* montroydite (HgO) (Pnma), -1.5% uniaxial strain along [100]: HSE06@PBE computed bandgap energy 2.26 eV; vs experiment: unstrained HgO (montroydite, Pnma): band gap 1.9 eV
* rock-salt RbF (#225), under uniaxial strain of +2% in the [001] direction: GW (G0W0 from PBE) computed bandgap energy 9.00 eV; vs experiment: unstrained RbF (rock salt, Fm-3m): band gap 10.3 eV (mostly low-temperature values)
* Li2TiF6 (P42/mnm), at 6 GPa: HSE06 computed bandgap energy 6.79 eV
* InGaAs2 (P-4m2), on the lattice of InGaSb2: LAK computed bandgap energy 0.00 eV; vs experiment: Ga0.5In0.5As (alloy, F-43m): band gap 0.72 eV (polycrystal, 300 K, direct, n = 5e16 to 2.5e18 cm-3, photoconductivity)